With HISS, we obtain for Al on Si's site next to a vacancy of Si in 4H-SiC (P63mc) (on the hexagonal site of Si and the quasi-cubic site of Si, net spin 1 μB at charge 0 and 2 μB at charge -1, in a metastable form at charge 0) (remark: the same atoms are lower as another defect; may be a broken-symmetry spin state; the spin is unsure; the pair isn't bound at some charges; such values missed their lab check) an emission linewidth at 0 K for electron capture by the 0 charge state of 0.40 eV. With r²SCAN, we obtain for the hydrogen–oxygen complex (H(i)–O(N)) in AlN (spin state with total moment 1 μB for defect charge +1 and 0 μB for defect charge 0) (remark: one charge is never the lowest (negative U); such values missed their lab check) an emission linewidth at 0 K for electron capture by the +1 charge state of 0.80 eV.